Relaxed structures from a DFT study of these cases:
- an O vacancy with added H near the interface of SiO2 on the polar faces of GaN
- an O vacancy near the interface of SiO2 on the polar faces of GaN

They can include metastable forms and reference structures, such as a clean host or a free molecule. Learned potentials proposed many of the starting structures, and made any amorphous part.

A periodic cell (Ga79H7N75O72Si33, net moment 1 μB), relaxed in r2SCAN:
266
Lattice="11.4786 0 0 -0.4415 11.4701 0 0.483 -0.349 25.1699" pbc="T T T"
N 2.295 8.856 0.415
N 8.44 7.232 0.504
N 4.59 11.13 0.605
N 9.381 4.201 0.686
N 6.25 4.896 0.744
N 3.226 5.745 0.742
N 0.107 6.492 0.731
N 5.396 8.027 0.682
N 1.884 0.468 0.829
N 1.009 3.479 0.85
N 10.706 9.581 0.809
N 7.717 10.369 0.822
N 10.311 1.2 0.89
N 7.198 1.94 0.887
N 4.111 2.74 0.972
Ga 4.062 9.363 1.221
Ga 8.015 5.45 1.27
Ga 1.876 7.075 1.274
Ga 10.245 7.756 1.258
Ga 7.183 8.57 1.333
Ga 1.026 10.098 1.314
Ga 6.759 0.132 1.389
Ga 3.714 0.9 1.355
Ga 8.977 2.448 1.432
Ga 11.119 4.747 1.376
Ga 5.002 6.216 1.384
Ga 0.561 1.713 1.496
Ga 5.883 3.2 1.529
Ga 2.759 4.006 1.456
Ga 9.449 10.902 1.488
N 1.899 7.062 3.244
N 10.249 7.793 3.238
N 4.091 9.333 3.209
N 6.758 0.137 3.338
N 3.679 0.905 3.324
N 11.148 4.736 3.323
N 8.064 5.511 3.251
N 4.993 6.27 3.314
N 7.19 8.554 3.273
N 1.022 10.085 3.267
N 0.585 1.691 3.411
N 8.957 2.453 3.379
N 5.876 3.206 3.436
N 2.768 3.991 3.378
N 9.419 10.862 3.405
Ga 0.12 6.54 3.905
Ga 8.507 7.277 3.94
Ga 5.415 8.066 3.925
Ga 2.35 8.832 3.928
Ga 10.743 9.557 3.946
Ga 1.914 0.391 3.966
Ga 10.291 1.185 4.025
Ga 7.199 1.915 4.015
Ga 4.092 2.692 4.005
Ga 1.001 3.485 4.005
Ga 9.375 4.253 3.97
Ga 6.322 5.012 3.988
Ga 3.221 5.789 3.95
Ga 7.639 10.331 3.976
Ga 4.548 11.094 3.957
N 1.905 0.396 5.913
N 7.191 1.928 5.946
N 4.095 2.705 5.946
N 1.006 3.475 5.932
N 9.378 4.254 5.915
N 6.317 5.017 5.928
N 3.242 5.783 5.886
N 0.136 6.539 5.868
N 8.512 7.288 5.896
N 5.438 8.064 5.882
N 2.36 8.842 5.875
N 10.755 9.573 5.893
N 7.647 10.336 5.922
N 4.559 11.103 5.907
N 10.298 1.177 5.966
Ga 2.771 4.012 6.542
Ga 11.154 4.752 6.526
Ga 1.918 7.056 6.505
Ga 10.277 7.805 6.535
Ga 6.764 0.139 6.573
Ga 3.67 0.902 6.551
Ga 0.603 1.682 6.572
Ga 8.954 2.46 6.553
Ga 5.876 3.23 6.562
Ga 8.064 5.522 6.601
Ga 4.998 6.292 6.577
Ga 7.194 8.559 6.576
Ga 4.124 9.323 6.568
Ga 1.03 10.089 6.569
Ga 9.424 10.835 6.552
N 1.946 7.062 8.425
N 6.782 0.146 8.517
N 3.672 0.91 8.492
N 0.623 1.684 8.536
N 8.948 2.456 8.482
N 5.872 3.241 8.505
N 2.755 4.029 8.474
N 11.15 4.741 8.465
N 5.012 6.293 8.53
N 10.274 7.811 8.483
N 7.21 8.566 8.53
N 4.145 9.322 8.51
N 1.039 10.097 8.532
N 9.452 10.83 8.498
N 8.053 5.515 8.564
Ga 0.18 6.547 8.999
Ga 10.284 1.176 9.053
Ga 7.183 1.949 9.141
Ga 4.075 2.735 9.053
Ga 1.011 3.506 9.13
Ga 9.391 4.226 9.145
Ga 4.562 11.109 9.146
Ga 1.945 0.391 9.189
Ga 6.277 5.005 9.246
Ga 3.24 5.797 9.165
Ga 8.521 7.298 9.199
Ga 5.459 8.061 9.244
Ga 2.381 8.814 9.166
Ga 10.769 9.558 9.195
Ga 7.686 10.347 9.166
N 4.013 2.776 10.937
N 0.24 6.538 10.868
N 10.291 1.183 10.96
N 7.166 1.963 11.088
N 0.959 3.5 11.139
N 9.384 4.199 11.087
N 3.254 5.793 11.085
N 2.397 8.82 11.077
N 7.752 10.376 11.103
N 4.56 11.154 11.076
N 8.537 7.276 11.185
N 5.509 8.065 11.209
N 10.808 9.5 11.205
N 1.962 0.416 11.269
N 6.236 4.971 11.266
Ga 0.547 1.67 11.49
Ga 11.132 4.863 11.595
Ga 10.372 7.632 11.627
Ga 6.793 0.152 11.676
Ga 3.801 1.04 11.695
Ga 8.951 2.409 11.713
Ga 5.752 3.128 11.708
Ga 9.536 10.876 11.726
Ga 2.768 4.038 11.769
Ga 8.041 5.458 11.772
Ga 1.927 7.044 11.766
Ga 4.933 6.327 11.938
Ga 7.264 8.628 11.871
Ga 4.138 9.363 11.872
Ga 1.114 10.025 11.873
O 10.701 5.979 13.091
O 4.908 2.045 13.186
O 10.712 -0.011 13.34
H 2.724 3.959 13.295
H 1.723 6.935 13.278
O 6.638 -0.13 13.432
O 8.937 1.962 13.476
O 8.211 5.314 13.569
O 7.457 8.988 13.669
O 1.357 9.745 13.669
O 4.714 6.465 13.776
Si 9.645 5.54 14.245
Si 9.717 0.83 14.317
Si 6.995 10.356 14.408
Si 4.974 2.407 14.779
O 6.067 3.627 14.862
Si 2.338 9.51 14.891
O 10.107 4.196 15.003
O 3.421 10.708 15.006
O 8.283 11.196 15.003
Si 3.881 6.689 15.131
O 3.023 8.078 15.107
O 3.513 2.881 15.294
O 9.676 6.785 15.298
O 2.806 5.465 15.351
O 10.602 1.595 15.471
O 5.433 1.182 15.731
O 0.972 3.445 15.672
O 5.954 10.128 15.653
Si 10.882 3.134 15.925
Si 2.488 3.977 15.896
O 7.403 5.811 16.049
Si 4.683 11.074 15.966
Si 6.789 4.286 16.153
O 1.409 9.724 16.286
Si 8.554 6.917 16.434
O 4.803 6.781 16.507
O 8.234 8.515 16.617
O 10.305 10.249 16.648
O 7.889 3.239 16.706
Si 0.308 10.364 17.155
O 5.627 4.425 17.283
Si 8.905 9.745 17.41
O 10.345 3.252 17.478
O 2.633 4.001 17.489
O 4.224 10.816 17.499
O 7.854 10.912 17.716
Si 5.271 5.923 17.814
O 9.117 6.491 17.891
Si 8.808 3.147 18.043
O 0.726 11.095 18.476
O 6.592 6.411 18.668
O 8.545 1.767 18.846
O 9.582 9.351 18.848
Si 2.777 4.792 18.861
O 4.044 5.807 18.855
Si 4.821 -0.215 19.044
Si 8.118 5.94 19.048
Si 7.907 0.298 19.05
O 8.357 4.333 19.064
O 1.461 5.676 19.19
O 6.328 0.314 19.279
O 3.855 1.062 19.301
O 3.005 3.639 19.944
O 3.986 9.958 19.959
Si 1.129 -0.009 20.123
O 2.051 8.098 20.059
Si 3.132 2.096 20.327
Si 9.46 10.095 20.307
O 8.115 10.981 20.317
O 1.596 1.503 20.391
Si 1.28 6.709 20.43
O 8.542 6.585 20.459
O 10.65 11.169 20.54
O 11.172 6.941 20.675
Si 2.782 9.321 20.848
O 1.662 10.493 20.93
Si 9.733 7.281 21.302
O 9.524 8.889 21.352
H 1.891 6.097 21.604
O 4.01 2.189 21.663
O 3.141 8.807 22.345
O 5.311 0.012 22.355
Si 4.852 1.472 22.822
O 9.611 6.745 22.835
O 5.641 8.953 23.4
O 4.905 4.442 23.531
O 11.047 4.613 23.508
O 1.073 7.66 23.535
O 6.083 2.226 23.559
O 9.797 2.237 23.594
O 8.356 4.406 23.617
O 2.309 4.996 23.64
O 1.119 1.161 23.691
O 6.942 6.567 23.654
O 7.774 -0.249 23.774
O 4.244 6.887 23.795
Si 2.287 8.682 23.754
O 8.283 8.653 23.775
O 1.735 10.217 23.805
Ga 5.591 10.692 23.802
O 9.901 10.654 23.787
O 3.694 1.093 23.956
Si 9.79 3.775 24.033
Ga 6.604 4 23.976
Ga 0.752 5.894 23.96
Si 8.489 7.07 23.95
Ga 10.856 0.892 24.096
Si 3.769 5.358 24.128
Si 5.698 7.555 24.09
Si 2.328 0.29 24.246
Si 8.436 10.178 24.225
H 7.645 1.561 25.031
H 1.513 3.097 24.995
H 11.131 9.342 24.962
H 4.655 2.421 25.128

A periodic cell (Ga79H7N75O72Si33, net moment 1 μB), relaxed in r2SCAN:
266
Lattice="11.4786 0 0 -0.4415 11.4701 0 0.483 -0.349 25.1699" pbc="T T T"
N 2.287 8.841 0.423
N 8.431 7.21 0.516
N 4.581 11.107 0.615
N 9.361 4.181 0.698
N 3.201 5.725 0.722
N 0.096 6.475 0.713
N 5.386 8.005 0.693
N 1.871 0.449 0.841
N 0.991 3.462 0.848
N 6.231 4.878 0.752
N 10.694 9.559 0.82
N 7.706 10.347 0.842
N 10.298 1.183 0.9
N 7.181 1.921 0.902
N 4.092 2.72 0.977
Ga 4.049 9.342 1.221
Ga 7.996 5.431 1.27
Ga 1.859 7.058 1.259
Ga 10.234 7.732 1.251
Ga 7.172 8.547 1.335
Ga 1.015 10.078 1.312
Ga 6.746 0.11 1.392
Ga 3.701 0.878 1.351
Ga 8.962 2.428 1.433
Ga 2.741 3.991 1.444
Ga 11.104 4.734 1.36
Ga 4.976 6.195 1.377
Ga 0.548 1.695 1.495
Ga 5.864 3.181 1.53
Ga 9.44 10.884 1.491
N 1.879 7.044 3.245
N 10.232 7.773 3.241
N 4.072 9.314 3.221
N 6.736 0.117 3.349
N 3.66 0.887 3.331
N 11.129 4.72 3.318
N 8.041 5.493 3.258
N 4.967 6.252 3.317
N 7.169 8.534 3.284
N 1.004 10.066 3.275
N 0.566 1.673 3.416
N 8.935 2.434 3.387
N 5.851 3.188 3.443
N 2.747 3.974 3.374
N 9.4 10.842 3.415
Ga 3.196 5.768 3.949
Ga 0.101 6.519 3.901
Ga 8.489 7.258 3.936
Ga 5.393 8.046 3.925
Ga 2.329 8.812 3.929
Ga 10.726 9.537 3.943
Ga 1.894 0.372 3.963
Ga 10.272 1.167 4.022
Ga 7.175 1.898 4.011
Ga 4.066 2.676 4.004
Ga 0.98 3.47 3.997
Ga 9.357 4.237 3.962
Ga 6.298 4.995 3.983
Ga 7.619 10.313 3.973
Ga 4.526 11.076 3.96
N 1.88 0.377 5.917
N 7.159 1.912 5.947
N 0.981 3.458 5.928
N 9.355 4.242 5.913
N 6.288 4.999 5.929
N 3.213 5.759 5.895
N 0.111 6.518 5.875
N 8.49 7.273 5.9
N 5.409 8.046 5.897
N 2.334 8.824 5.891
N 10.733 9.553 5.897
N 7.62 10.319 5.928
N 4.53 11.087 5.924
N 10.271 1.159 5.969
N 4.062 2.69 5.954
Ga 8.924 2.449 6.538
Ga 11.133 4.728 6.53
Ga 1.891 7.034 6.503
Ga 10.256 7.787 6.534
Ga 9.401 10.815 6.544
Ga 6.74 0.125 6.569
Ga 3.636 0.89 6.556
Ga 0.579 1.668 6.564
Ga 5.842 3.213 6.557
Ga 2.735 3.99 6.557
Ga 8.038 5.505 6.591
Ga 4.968 6.268 6.574
Ga 7.173 8.543 6.569
Ga 4.097 9.308 6.57
Ga 1 10.076 6.573
N 1.918 7.041 8.43
N 6.751 0.134 8.526
N 3.63 0.899 8.507
N 0.593 1.665 8.521
N 8.908 2.45 8.466
N 5.83 3.225 8.506
N 2.706 4.005 8.499
N 11.129 4.711 8.474
N 4.976 6.268 8.539
N 10.251 7.794 8.489
N 7.186 8.552 8.534
N 4.115 9.312 8.544
N 9.423 10.806 8.494
N 8.019 5.505 8.555
N 1.004 10.087 8.551
Ga 10.256 1.169 9.013
Ga 0.149 6.517 8.997
Ga 7.15 1.945 9.132
Ga 4.037 2.724 9.069
Ga 9.36 4.218 9.128
Ga 2.324 8.79 9.139
Ga 4.531 11.128 9.124
Ga 1.894 0.394 9.225
Ga 0.964 3.455 9.186
Ga 6.252 4.981 9.244
Ga 3.201 5.768 9.18
Ga 8.501 7.279 9.197
Ga 5.448 8.025 9.203
Ga 10.736 9.539 9.205
Ga 7.663 10.336 9.165
N 10.221 1.183 10.89
N 0.218 6.521 10.862
N 3.978 2.759 10.956
N 7.112 1.956 11.081
N 9.345 4.209 11.067
N 3.214 5.763 11.105
N 2.365 8.797 11.087
N 7.732 10.366 11.112
N 4.522 11.152 11.108
N 0.891 3.428 11.211
N 8.503 7.267 11.173
N 5.477 8.055 11.221
N 1.917 0.409 11.276
N 6.206 4.957 11.261
N 10.783 9.487 11.252
Ga 4.119 9.342 11.483
Ga 11.097 4.841 11.599
Ga 6.788 0.158 11.694
Ga 3.734 1.046 11.739
Ga 0.421 1.573 11.71
Ga 8.91 2.419 11.655
Ga 5.709 3.12 11.739
Ga 10.342 7.593 11.668
Ga 9.529 10.908 11.676
Ga 2.707 3.997 11.801
Ga 8.009 5.451 11.776
Ga 1.884 7.001 11.787
Ga 7.265 8.616 11.88
Ga 1.092 10.039 11.907
Ga 4.902 6.275 11.953
O 10.632 6.039 13.049
O 10.97 0.357 13.182
O 4.881 2.068 13.227
H 2.719 3.933 13.327
H 1.672 6.957 13.297
O 6.63 -0.179 13.431
O 8.937 2.021 13.423
O 8.182 5.33 13.569
O 7.425 8.934 13.672
O 1.505 9.825 13.65
O 4.774 6.447 13.771
Si 9.821 0.954 14.239
Si 9.612 5.587 14.244
Si 7.085 10.355 14.382
O 8.499 11.139 14.704
Si 4.976 2.448 14.832
O 6.071 3.67 14.875
Si 2.4 9.548 14.948
O 3.6 10.657 14.947
O 10.138 4.254 14.964
O 3.106 8.098 14.966
Si 3.922 6.71 15.119
O 2.838 5.497 15.32
O 9.677 6.832 15.277
O 3.534 2.932 15.388
O 10.564 1.695 15.468
O 5.467 1.214 15.75
O 0.987 3.506 15.67
O 6.143 10.238 15.706
Si 10.897 3.217 15.937
Si 2.492 4.045 15.945
O 7.419 5.882 16.046
Si 4.786 11.088 15.973
Si 6.8 4.357 16.158
O 1.521 9.696 16.303
Si 8.585 6.984 16.446
O 4.821 6.838 16.501
O 8.334 8.58 16.638
O 7.906 3.316 16.703
O 10.468 10.242 16.666
Si 0.504 10.803 16.926
O 5.635 4.495 17.285
Si 9.12 9.773 17.428
O 10.353 3.355 17.477
O 2.548 4.187 17.531
O 4.296 10.782 17.482
O 8.083 10.989 17.678
Si 5.293 5.995 17.824
O 9.151 6.503 17.884
Si 8.817 3.213 18.049
H 0.432 7.537 18.395
O 0.861 10.984 18.51
O 6.622 6.48 18.663
O 8.561 1.832 18.836
O 4.07 5.899 18.867
O 9.635 9.321 18.908
Si 8.034 0.312 19.011
Si 2.852 4.83 18.962
Si 4.489 11.192 19.038
O 8.355 4.385 19.081
Si 8.143 5.996 19.054
O 6.452 0.221 19.213
O 4.008 1.017 19.332
O 1.566 5.587 19.56
Si 0.965 7.085 19.682
O 3.257 3.588 19.866
O 4.092 9.909 19.972
Si 1.242 -0.035 20.07
O 2.15 8.082 20.141
O 1.695 1.503 20.327
Si 3.235 2.056 20.304
Si 9.558 10.125 20.325
O 8.241 11.058 20.312
O 8.582 6.641 20.459
O 10.776 11.156 20.58
O 11.235 6.989 20.775
Si 2.861 9.335 20.876
O 1.789 10.54 20.974
Si 9.764 7.334 21.324
O 9.546 8.936 21.409
O 4.014 2.17 21.704
O 5.347 0 22.353
O 3.198 8.85 22.399
Si 4.859 1.442 22.84
O 9.623 6.743 22.845
O 5.681 8.935 23.412
O 4.9 4.428 23.524
O 11.042 4.577 23.531
O 1.091 7.637 23.514
O 6.07 2.203 23.608
O 9.771 2.211 23.617
O 8.345 4.392 23.629
O 2.306 5.019 23.563
O 1.119 1.169 23.723
O 6.947 6.545 23.666
Si 2.279 8.676 23.745
O 7.777 -0.257 23.806
O 4.254 6.878 23.798
O 8.285 8.634 23.803
O 1.669 10.189 23.835
O 9.905 10.633 23.823
Ga 5.596 10.671 23.803
Ga 0.741 5.883 23.917
O 3.706 1.021 23.972
Si 9.775 3.752 24.041
Ga 6.593 3.983 23.977
Si 8.494 7.05 23.953
Ga 10.852 0.876 24.093
Si 3.757 5.351 24.095
Si 5.705 7.537 24.094
Si 8.435 10.159 24.241
Si 2.314 0.263 24.251
H 7.626 1.541 25.046
H 1.489 3.063 24.994
H 11.121 9.328 24.973
H 4.649 2.4 25.133

A periodic cell (Ga79H7N75O72Si33, net moment 1 μB), relaxed in r2SCAN:
266
Lattice="11.4786 0 0 -0.4415 11.4701 0 0.483 -0.349 25.1699" pbc="T T T"
N 2.268 8.84 0.423
N 8.406 7.212 0.527
N 4.56 11.107 0.614
N 9.34 4.181 0.699
N 3.18 5.722 0.724
N 0.074 6.474 0.709
N 5.365 8.004 0.699
N 1.854 0.449 0.831
N 0.972 3.461 0.845
N 6.211 4.876 0.753
N 10.675 9.559 0.816
N 7.685 10.344 0.839
N 10.278 1.181 0.899
N 7.161 1.92 0.901
N 4.073 2.718 0.974
Ga 4.029 9.342 1.223
Ga 7.975 5.429 1.273
Ga 1.837 7.056 1.257
Ga 10.215 7.732 1.251
Ga 7.15 8.548 1.343
Ga 0.996 10.079 1.308
Ga 6.726 0.11 1.39
Ga 3.681 0.878 1.35
Ga 8.942 2.427 1.433
Ga 2.722 3.987 1.444
Ga 11.084 4.733 1.357
Ga 4.956 6.193 1.379
Ga 0.53 1.693 1.49
Ga 5.844 3.18 1.531
Ga 9.419 10.883 1.489
N 1.861 7.042 3.243
N 10.213 7.772 3.239
N 4.054 9.314 3.221
N 6.718 0.118 3.347
N 3.643 0.888 3.329
N 11.11 4.719 3.315
N 8.022 5.493 3.26
N 4.949 6.251 3.317
N 7.151 8.535 3.288
N 0.986 10.067 3.271
N 0.549 1.673 3.412
N 8.916 2.435 3.386
N 5.833 3.188 3.443
N 2.729 3.973 3.373
N 9.381 10.842 3.412
Ga 3.178 5.766 3.948
Ga 0.083 6.518 3.898
Ga 8.471 7.258 3.938
Ga 5.374 8.045 3.926
Ga 2.311 8.811 3.925
Ga 10.707 9.537 3.939
Ga 1.877 0.373 3.96
Ga 10.254 1.167 4.019
Ga 7.156 1.898 4.013
Ga 4.048 2.676 4.005
Ga 0.962 3.47 3.995
Ga 9.339 4.237 3.963
Ga 6.279 4.994 3.986
Ga 7.6 10.314 3.975
Ga 4.509 11.078 3.957
N 1.865 0.379 5.913
N 7.141 1.914 5.949
N 0.966 3.461 5.926
N 9.338 4.242 5.914
N 6.271 5 5.933
N 3.199 5.756 5.893
N 0.093 6.517 5.87
N 8.473 7.272 5.9
N 5.394 8.044 5.896
N 2.319 8.823 5.887
N 10.715 9.552 5.891
N 7.602 10.321 5.929
N 4.516 11.089 5.92
N 10.253 1.161 5.964
N 4.047 2.692 5.955
Ga 8.907 2.45 6.538
Ga 11.116 4.728 6.529
Ga 1.874 7.03 6.495
Ga 10.24 7.786 6.531
Ga 9.385 10.816 6.539
Ga 6.723 0.128 6.572
Ga 3.624 0.891 6.554
Ga 0.562 1.671 6.558
Ga 5.826 3.215 6.564
Ga 2.72 3.99 6.56
Ga 8.02 5.505 6.595
Ga 4.951 6.268 6.578
Ga 7.157 8.543 6.569
Ga 4.084 9.311 6.563
Ga 0.983 10.078 6.561
N 1.902 7.031 8.419
N 6.737 0.139 8.532
N 3.624 0.901 8.505
N 0.576 1.668 8.51
N 8.892 2.452 8.466
N 5.817 3.23 8.514
N 2.694 4.004 8.504
N 11.113 4.711 8.473
N 4.959 6.27 8.545
N 10.236 7.792 8.487
N 7.172 8.553 8.533
N 4.107 9.318 8.531
N 0.989 10.089 8.535
N 9.409 10.806 8.488
N 8.001 5.505 8.561
Ga 10.241 1.17 9.008
Ga 0.134 6.516 8.996
Ga 7.137 1.951 9.143
Ga 4.026 2.724 9.079
Ga 9.344 4.219 9.13
Ga 2.314 8.786 9.104
Ga 4.52 11.127 9.132
Ga 1.882 0.4 9.205
Ga 0.95 3.455 9.186
Ga 3.185 5.768 9.187
Ga 8.485 7.279 9.197
Ga 5.432 8.031 9.204
Ga 10.723 9.539 9.191
Ga 7.649 10.338 9.16
Ga 6.234 4.985 9.258
N 10.209 1.184 10.883
N 0.202 6.518 10.862
N 3.971 2.756 10.968
N 2.352 8.785 11.03
N 7.102 1.965 11.096
N 9.33 4.21 11.067
N 3.198 5.764 11.117
N 7.724 10.369 11.105
N 4.516 11.149 11.127
N 1.91 0.418 11.231
N 0.88 3.428 11.208
N 8.489 7.268 11.177
N 5.461 8.068 11.217
N 10.774 9.487 11.248
N 6.184 4.966 11.286
Ga 4.085 9.341 11.493
Ga 11.084 4.837 11.6
Ga 6.784 0.16 11.698
Ga 3.716 1.04 11.739
Ga 0.417 1.573 11.705
Ga 8.906 2.419 11.663
Ga 10.329 7.591 11.664
Ga 9.525 10.912 11.661
Ga 5.693 3.121 11.766
Ga 2.694 3.995 11.808
Ga 7.996 5.45 11.783
Ga 1.867 7.013 11.777
Ga 1.097 10.048 11.836
Ga 7.251 8.622 11.874
Ga 4.881 6.301 11.967
O 10.632 6.024 13.059
O 11.063 0.393 13.155
O 4.845 2.08 13.264
H 2.703 3.914 13.335
H 1.659 7.03 13.29
O 9.021 2.038 13.432
O 6.737 -0.087 13.456
O 1.753 9.873 13.502
O 8.179 5.319 13.575
O 7.431 8.958 13.659
O 4.719 6.625 13.77
Si 9.916 0.965 14.228
Si 9.608 5.578 14.254
Si 7.173 10.396 14.369
O 8.629 11.112 14.652
Si 4.956 2.457 14.871
O 6.06 3.674 14.893
Si 2.497 9.644 14.893
O 3.817 10.589 14.865
O 10.123 4.257 15.005
Si 3.884 6.77 15.149
O 2.985 8.122 15.143
O 2.852 5.508 15.263
O 9.662 6.839 15.273
O 10.629 1.691 15.479
O 3.536 2.962 15.476
O 0.988 3.533 15.685
O 6.296 10.318 15.736
O 5.459 1.23 15.794
Si 10.905 3.218 15.959
Si 2.481 4.1 15.964
Si 4.891 11.085 15.976
O 7.42 5.861 16.056
O 1.568 10.171 16.09
Si 6.794 4.343 16.182
O 4.812 6.846 16.521
Si 8.584 6.959 16.459
O 7.891 3.294 16.732
O 8.301 8.545 16.684
O 10.511 10.102 16.683
O 5.63 4.501 17.306
Si 0.542 9.933 17.294
Si 9.134 9.721 17.447
O 10.345 3.331 17.496
O 2.451 4.39 17.532
O 4.369 10.698 17.459
O 8.173 10.99 17.696
Si 5.31 6.009 17.839
H 0.702 8.57 17.828
O 9.179 6.466 17.883
Si 8.812 3.192 18.072
O 0.87 11.023 18.461
O 6.654 6.487 18.662
O 8.546 1.818 18.871
O 4.112 5.909 18.914
O 9.66 9.276 18.934
Si 8.084 0.276 19.035
Si 2.927 4.802 19
Si 4.549 11.072 19.028
O 8.358 4.371 19.102
Si 8.168 5.983 19.062
O 6.508 0.102 19.223
O 4.065 0.879 19.349
O 3.445 3.452 19.653
Si 1.015 6.91 19.798
O 1.712 5.438 19.852
O 4.134 9.783 19.949
Si 1.289 -0.056 20.036
Si 3.312 1.983 20.249
O 2.145 8.015 20.173
O 1.756 1.48 20.286
Si 9.613 10.093 20.348
O 8.301 11.032 20.339
O 8.613 6.635 20.462
O 10.835 11.123 20.577
O 11.268 6.864 20.886
Si 2.884 9.275 20.872
O 1.843 10.507 20.923
Si 9.791 7.29 21.361
O 9.632 8.9 21.429
O 4.035 2.177 21.671
O 5.32 -0.01 22.354
O 3.196 8.826 22.409
Si 4.846 1.442 22.831
O 9.604 6.718 22.881
O 5.666 8.931 23.418
O 4.876 4.416 23.528
O 11.028 4.561 23.535
O 1.071 7.639 23.52
O 6.057 2.195 23.606
O 9.745 2.205 23.62
O 8.323 4.383 23.628
O 2.286 5.019 23.565
O 1.095 1.164 23.717
O 6.926 6.541 23.675
Si 2.265 8.673 23.747
O 7.755 -0.26 23.805
O 4.239 6.869 23.802
O 8.27 8.632 23.793
O 1.668 10.193 23.818
O 9.882 10.631 23.819
Ga 5.574 10.668 23.805
Ga 0.717 5.881 23.91
O 3.678 1.043 23.953
Si 9.754 3.747 24.042
Ga 6.572 3.976 23.978
Si 8.469 7.05 23.969
Ga 10.83 0.873 24.092
Si 3.737 5.345 24.098
Si 5.685 7.533 24.101
Si 2.297 0.267 24.24
Si 8.413 10.157 24.238
H 7.607 1.542 25.044
H 1.471 3.065 24.991
H 11.1 9.326 24.969
H 4.628 2.398 25.129
